Calculated properties

| crystal | symmetry | system | functional | out-of-plane strain ε_⊥ for the (0001) orientation [%] |
|---|---|---|---|---|
| ordered In0.5Ga0.5S | P6_3mc | (0001) in-plane biaxial strain of +1.5% | r2SCAN+D3(BJ) | -0.902 |
| Hf2MoCN2 | P3m1 | -1% biaxial strain in the (0001) plane | DFT-PBEsol | 0.912 |